With HSE06 ΔSCF on r2SCAN+rVV10 geometries, we obtain for a Si atom (in C4H12N2Si; bonded to H and 2 N, and to O of the surface) of the adsorbed product of the step O-SiH(NMe2)2* + H → O-SiH(NMe2)(NMeCH2)* + H2 (earlier: SiH(NMe2)3 binds at O-H and loses NMe2 as HNMe2) on α-cristobalite SiO2(101) with 4.9 single silanols per nm² (coverage 0.61 per nm²) (remark: not checked against measurements; the product may have lower forms) a core-level Si 2p3/2 binding-energy shift (relative to Si bonded to H and 3 N in gaseous SiH(NMe2)3) of 1.02 eV.